Simulation summary

K₂Al₂Sb₂O₇ (P3̄m1) was studied in r²SCAN, where its ρ equals 3.64 g/cc, its energy above the convex hull of competing phases equals -44 meV/atom and its cohesive energy of the solid equals 4.94 eV per atom. Lu₂Rh₃Al₉ (Cmcm) was studied in r²SCAN, where its magnetic moment per atom equals 0.00 μB per atom.